First-principles data

formula  space group  system  theory  remark  ¹⁷⁷Hf Fermi contact hyperfine interaction [MHz]  ¹⁷⁷Hf anisotropic hyperfine parameter b (A∥ = a + 2b) [MHz]
InGaZnO₄  P2/m  Zn_Ga–Hf_In center, Ga and Zn ordered in rows, charge +1, spin 1/2, on the In site with 6 O at a mean 2.19 Å, about Cs symmetry, nucleus: Hf with 7 O at 2.08 to 2.33 Å, part of the defect, 6.18 Å from the atom with the most spin  HSE06  the isotropic part lacks core polarization  -0.16  0.02
HfO₂  Pca2₁  V_O–Ti_Hf center, charge -2, spin 1, on the O site with 4 Hf at a mean 2.18 Å, about C1 symmetry, nucleus: Hf with 6 O at 2.06 to 2.32 Å, 3.32 Å from the atom with the most spin  PBEsol on HSE06 geometries  hardly checked against measurements for such a metal; the electron may be partly the host's own; the isotropic part lacks core polarization  -5.14  0.66